{"formula": "Fe2Ti3O8", "sg": "P43212", "case": "ion: Li, by: interstitial, directions: 1", "xc": "a learned potential (on structures that it relaxed and DFT didn't)", "migration barrier for interstitial Li along the easiest path, by a learned potential [eV]": 1.85}